{"compound": "Si₂₇C₁₈O₄₅H₅₄ model of organosilicate glass (SiCOH) with a methyl-to-silicon ratio of 2:3", "system": "reaction Si-CH3 + H2O → Si-OH + CH4 of one molecule with one Si-CH3 bond, site selected for a low-lying product state, Si–C distance 1.84 Å, first shell of 3 O and 1 C for the attacked Si, 3 H and 1 Si for the leaving C, Si–C–neighbor angles 107°, 112°, 113°", "method": "PBE0-D3(BJ) on r2SCAN+rVV10 geometries", "remark": "not checked against measurements; the glass is a bond-switching model", "energy of the molecule beside the bond before it reacts (relative to the free gas and the empty glass) [eV]": -0.16}